formula  symmetry  case  theory  remark  result
aqueous oxidation of the Si-Si bond of Si(OH)-Si at a corner of a ten-atom cage cut from silicon and capped with H, as on a (111) face (a cluster model of silicon) by peracetic acid with HF  -  3 more explicit waters, c(etchant) = 1 mol/L, etchant preassembled, oxidation in multiple steps  r²SCAN-D4/SMD//B3LYP-D4  this method missed its lab check  Gibbs energy barrier at 25 °C (largest rise from the reactants or any minimum reached first) 67.3 kJ/mol; log10 of the Eyring rate per bond in s⁻¹ (25 °C, 1 mol/L of preassociated etchant) 1.0
α-cristobalite SiO2(101) with a single-silanol surface concentration of 4.9 × 10¹⁴ cm⁻²  -  reaction O-H* + SiCl4 + MeNH2 → O-SiCl3* + MeNH2·HCl (first ligand exchange), simulation box cross-sectional area: 1.63 nm2  HSE06-D3(BJ)//r²SCAN+rVV10 with a ωB97M-V cluster correction  r2SCAN+rVV10 missed its lab check on barriers  activation barrier (from the adsorbed state) 0.51 eV; transition-state energy (relative to the separated reactants) -0.87 eV; reverse barrier (from the adsorbed products) 1.73 eV; overall barrier (largest rise from any state to a later one, desorption included) 1.69 eV
amorphous indium gallium zinc oxide with an atomic ratio of In:Ga:Zn = 1:1:2  -  O atom (bonded to 2 In and 2 Zn at 1.95 to 2.25 Å), defect-free, melt-quenched sample 8  r²SCAN with semicore states  such values missed their lab check; a learned potential made the glass  quadrupole coupling C_Q of ¹⁷O 2.20 MHz
bond-scission step SiCl2N(C(CH3)(NCH3))(CH3)* -> SiClN(C(CH3)(NCH3))(CH3)* + Cl* on Ni/Si-terminated NiSi(010) in the b < a < c axis setting  -  -  RPBE//rev-vdW-DF2  -  activation barrier from the adsorbed reactant 0.17 eV
amorphous In-Ga-O with In:Ga = 1:5  -  Ga atom (neighbours O at 1.87, 1.87, 2.07 and 2.12 Å; nearest metal Ga at 2.97 Å; 3.71 Å from the defect) with the most spin in its sphere at an O vacancy holding one H (charge 0; as H on metal; the missing O was bonded to 1 In and 2 Ga; nearest metals Ga at 1.8 Å, Ga at 2.2 Å, In at 2.2 Å, Ga at 2.9 Å and Ga at 3.3 Å)  LAK on r²SCAN geometries  not checked against measurements; a learned potential made the glass; it may ionize in a larger cell; the isotropic part lacks core polarization; this form is never the stable one in HSE06  isotropic ⁶⁹Ga hyperfine coupling 2957 MHz; principal ⁶⁹Ga hyperfine value (smallest in size) 2883 MHz; principal ⁶⁹Ga hyperfine value (middle in size) 2887 MHz; principal ⁶⁹Ga hyperfine value (largest in size) 3099 MHz
association complex formed by Mo(CH2CHCH2)4 and AlCl3 in the gas phase before they exchange ligands to yield Mo(CH2CHCH2)3Cl and Al(CH2CHCH2)Cl2  -  S = 0  ωB97X-D3(BJ)  -  entropy at 298 K and 1 bar relative to the separated reactants -155.8 J/(mol K); total Hirshfeld charge on the first reactant's atoms 0.36 e
amorphous Ga-Zn oxide (Ga:Zn = 5:1)  -  O atom (bonded to 4 Ga; 3.73 Å from the defect) at interstitial H (charge -1; as H on metal; nearest metals Ga at 1.7 Å, Zn at 1.7 Å, Ga at 3.0 Å, Ga at 3.1 Å and Ga at 3.2 Å)  LAK on r²SCAN geometries  such values missed their lab check; a learned potential made the glass; usually not the lowest form at this charge; includes a lasting rearrangement of the glass  quadrupole coupling C_Q of ¹⁷O -1.99 MHz
amorphous Ga-Zn oxide (Ga:Zn = 1:5)  -  Ga atom (bonded to 4 O at 1.81 to 1.87 Å) (the 2nd highest in coupling of 3 such), defect-free, quenched sample 6  r²SCAN with semicore states  such values missed their lab check; a learned potential made the glass  quadrupole coupling C_Q of ⁷¹Ga 14.1 MHz
reaction HCOOH* → COOH* + H* on Ru(0001) precovered with 1.3 DMPD per nm²  -  1.59 nm² cell, dmpd: 2,4-dimethylpentadienyl  harmonic transition-state theory on rev-vdW-DF2  this method missed its lab check on clean surfaces' barriers; the saddle has no imaginary mode on a rigid slab  log10 of the forward rate constant in s⁻¹ (200 °C) 10.0; log10 of the forward rate constant in s⁻¹ (300 °C) 10.4; log10 of the forward rate constant in s⁻¹ (400 °C) 10.6; log10 of the backward rate constant in s⁻¹ (300 °C, per site at unit coverages) 2.9
transition state for gas-phase ligand exchange between Ti(CH3)Cl3 and Al(C2H5)3 to give Ti(C2H5)Cl3 and Al(C2H5)2(CH3)  -  step 1 of the 2-step singlet mechanism  ωB97X-D3(BJ)  -  Al-C distance (bond that the reaction forms) 2.63 Å; Al-C Mayer bond order (bond that the reaction forms) 0.14
initially unpassivated ZrN(100) with iodine adsorbed to an areal density of 4.8 atoms/nm²  -  reaction HI(g) → I(surface) + 1/2 H2(g), periodic surface cell, 0.84 nm² in area  rev-vdW-DF2//r²SCAN+rVV10  not checked against measurements  mean reaction energy (from zero up to this coverage) -2.16 eV
GaN  -  complex formed by a Mg dopant on a Ga site and a Mg dopant on a Ga site, global-minimum configuration found for each charge state  r2SCAN  the pair may not be bound; not checked against measurements  lowest principal value of the elastic dipole (positive if it expands the crystal) (charge -2, Fermi level at the valence band top) 6.7 eV; middle principal value of the elastic dipole (positive if it expands the crystal) (charge -2, Fermi level at the valence band top) 6.9 eV; highest principal value of the elastic dipole (positive if it expands the crystal) (charge -2, Fermi level at the valence band top) 9.8 eV
2H-WS2 (P63/mmc) with Tc on 4.17% of the W sites (7.7×10²⁰ cm⁻³)  -  bulk layered crystal, periodic array of neutral dopants, at the undoped r2SCAN+rVV10 lattice, site symmetry mm2, no spin-orbit coupling  LAK on r²SCAN+rVV10 geometries  not checked against measurements; another form is close in energy, and other methods may prefer it  shift of the valence band edge on doping (aligned at the host's cores) -0.055 eV; spectral weight kept by the valence band edge 91 %; share of the valence band edge on Tc 5.9 %; spin splitting of the valence band edge (minority minus majority) 0.061 eV
amorphous InGaZnO4 with a low mass density of 5.24 g cm⁻³  -  O atom (neighbours Zn at 1.83 Å (which has 3 O), Zn at 1.86 Å (4 O), Zn at 1.91 Å (4 O); 2.89 Å from the defect) at an O vacancy (charge +2; the missing O was bonded to 1 In, 1 Ga and 1 Zn; nearest metals Zn at 2.2 Å, Ga at 3.0 Å, Zn at 3.4 Å, In at 3.4 Å and Zn at 3.4 Å), 1 eV broadening applied, energy calibrant: measured ZnO peak  r²SCAN with half a core hole  not checked against measurements; a learned potential made the glass; the structure isn't a minimum in HSE06; includes a lasting rearrangement of the glass  peak cross-section of the O K-edge absorption (1st of 2 peaks) 0.94 Mb; peak cross-section of the O K-edge absorption (2nd of 2 peaks) 0.63 Mb
gaseous SnMe(NH2)3  -  name: triamido(methyl)tin  binary-encounter-Bethe (BEB) theory on G0W0 levels//ωB97X-D3(BJ)  not checked against measurements  total electron-impact ionization cross section at 10 eV 0.177 Å²; total electron-impact ionization cross section at 12 eV 0.979 Å²; total electron-impact ionization cross section at 15 eV 2.72 Å²; total electron-impact ionization cross section at 20 eV 6.28 Å²; total electron-impact ionization cross section at 30 eV 11.2 Å²; total electron-impact ionization cross section at 50 eV 15.1 Å²
clean Si0.5Ge0.5(100)-p(2×2) with asymmetric dimers after uptake of 3.3 O/nm²  -  removal of one surface atom as GeO(g), periodic surface cell, 1.23 nm² in area  RPBE//r²SCAN+rVV10  not checked against measurements; a rebuilt layer, which a real surface needn't reach; an upper bound; one random arrangement of the alloy  removal energy (at the easiest site found, with any ligands taken from the surface) 3.33 eV
polar orthorhombic HfO2 (space group Pca2_1) with compensating V_O on 3.12% of O sites and Y on 12.5% of cation sites, the dopants filling adjacent cation planes normal to the b axis in turn  -  Hf28Y4O62 cell relaxed to zero stress, P reversal in 32 f.u., lowest-energy path obtained with no constraints imposed  LDA  not checked against measurements  switching barrier 45.0 meV per formula unit
reaction Ir(cod)(Cp)* → Ir(cod)* + (Cp)* on Ir(211) precovered with 7.7 NH per nm²  -  1.82 nm² cell, cod: 1,5-cyclooctadiene  r²SCAN+rVV10//rev-vdW-DF2  the same calculation in rev-vdW-DF2 missed its lab check on clean surfaces' barriers; an adsorbate's ring lies on the surface, and has nearly left its metal; a lower path may have been missed; DFT didn't follow the whole path  activation barrier from the adsorbed reactant 2.26 eV
3C-SiC  -  Ag dopant on a Si site, total spin moment of 2 μB in the -1 charge state and 1 μB in the -2 charge state  HSE06  the spin is unsure; such values missed their lab check  emission width at 0 K (hole capture at charge -2) 0.32 eV
rearranged form of bare β-Ga2O3(010)  -  recoil ejection of Ga from the surface, kick 50° from the outward normal at a random open azimuth to the Ga atom, which has 4 Ga-O bonds to the surface and lies 0.29 Å below the highest atom, 1.37 nm² cell at 0 K  HSE06 on r²SCAN geometries  not checked against measurements  frozen-atom removal energy (to take neutral Ga far away with every atom frozen) 11.26 eV
amorphous In-Zn-O with In:Zn = 2:1  -  O atom (bonded to 3 In; to 4 In without the defect; 2.43 Å from the defect) at an O vacancy holding one H (charge +1; as H on metal; the missing O was bonded to 4 In; nearest metals In at 2.1 Å, In at 2.2 Å, In at 2.4 Å, In at 2.8 Å and Zn at 3.7 Å)  LAK on r²SCAN geometries  such values missed their lab check; a learned potential made the glass; the structure isn't a minimum in HSE06  quadrupole coupling C_Q of ¹⁷O 4.68 MHz
trigonal Ta2N  P-31m  vanadium dopant on a Ta site  RPBE on r²SCAN geometries  not checked against measurements  solution energy (against bulk V and bulk Ta) 0.17 eV
gaseous BH(iPr)2  -  name: diisopropylborane  binary-encounter-Bethe (BEB) theory on Hartree-Fock orbitals with an ωB97M-V threshold  not checked against measurements  electron-impact ionization rate coefficient (Maxwellian electrons, kT = 2 eV) 2.7e-16 m³/s; electron-impact ionization rate coefficient (Maxwellian electrons, kT = 3 eV) 2.6e-15 m³/s; electron-impact ionization rate coefficient (Maxwellian electrons, kT = 5 eV) 2e-14 m³/s; electron-impact ionization rate coefficient (Maxwellian electrons, kT = 10 eV) 1.2e-13 m³/s
the aqueous equilibrium [Sb(OH)4]⁻ + C6H8O7 ⇌ [Sb(C6H4O7)(H2O)2]⁻ + 2 H2O  -  ligand, in any protonation state: citrate  r²SCAN-D4/SMD//B3LYP-D4 with 12 explicit outer waters  not checked against measurements, and ωB97M-V/SMD's mean absolute error on binding constants is 2.5 log units  log10 of the equilibrium constant at 25 °C 11.0
decomposition of SiH3CH3* to CH3* + SiH3* on t-MoSi2(112) with Si termination and a precoverage of 16.9 Si/nm²  -  slab area 1.24 × 10⁻¹⁴ cm² per cell  harmonic transition-state theory on optB88-vdW//rev-vdW-DF2  the same calculation in rev-vdW-DF2 missed its lab check on clean surfaces' barriers; the surface itself rearranges; the layer rearranges into a lower form than its reference; the layer has a lower arrangement that the search missed; counts from the reactant's rearranged layer; the top may be too high, as its layer is in a higher form than the reactant's  log10 of the forward rate constant in s⁻¹ (200 °C) -5.0; log10 of the forward rate constant in s⁻¹ (300 °C) -2.1; log10 of the forward rate constant in s⁻¹ (400 °C) -0.1
gaseous AlMe(OH)  -  name: hydroxo(methyl)aluminium  binary-encounter-Bethe (BEB) theory on G0W0 levels//ωB97X-D3(BJ)  this method missed its lab check  peak total electron-impact ionization cross section 8.64 Å²
ferroelectric LiNbO3  R3c  K on Li's site  r²SCAN with HSE06 band edges  the carriers may be the host's own; a charge may not be stable; the host's gap is unsure; the carriers probably lie mostly on the host's atoms  transition level above valence band (+4/0) 1.19 eV; transition level below conduction band (+4/0) 3.84 eV
the aqueous cleavage of the Si-O bond of Si(CH2Cl)(CH3)2-OSiH3 (a cluster model of a silylated oxide or low-k film) by water  -  3 further explicit waters, in pure water, an alternative to the lowest path found, associative path  ωB97M-V/C-PCM//B3LYP-D4  this method missed its lab check  Gibbs energy barrier at 25 °C (largest rise from the reactants or any minimum reached first) 143.3 kJ/mol
Ta solute in the Σ19 (331)/[1-10] symmetrical tilt grain boundary of fcc Cu  -  replacing Cu at the most open boundary site, coverage of one solute atom per 1.11 nm²  r2SCAN  this method missed its lab check  segregation energy from a substitutional site in bulk Cu (negative if bound) -0.30 eV
FSG (SiOF) with 7 at.% F (modeled as Si36F8O68)  -  reaction Si-O + H2S → Si-SH + H-O of one molecule with one Si-O bond, one scissile bond of 1.63 Å selected for a low-lying transition state, with 4 O around the target Si and 2 Si around the leaving O, whose other bond is at 132° to it  r²SCAN+rVV10  not checked against measurements; the glass is a bond-switching model  energy of the molecule beside the bond before it reacts (relative to the free gas and the empty glass) -0.49 eV
near-interface O interstitial in the o-Hf0.5Zr0.5O2(100)/a-SiO2 stack  -  1.0 Å into the amorphous SiO2 from interface 2, bonded to 1 O at charge +2, bonded to 1 Hf + 1 Si at charge -2, Fermi level at the VBM of orthorhombic Hf0.5Zr0.5O2, against O2 molecules  HSE06  one site in one model; includes a wider rearrangement of the stack; not checked against measurements  formation energy (charge +1) -1.83 eV
hexagonal Hf  P6_3/mmc  vacancy-mediated migration of Cd, substitutional on the Hf site, paired with V_Hf  PBEsol on r²SCAN geometries  the same calculation in r2SCAN missed its lab check on differences between solutes  activation energy of diffusion with equilibrium vacancies 3.24 eV; activation energy of diffusion at a fixed vacancy concentration 0.89 eV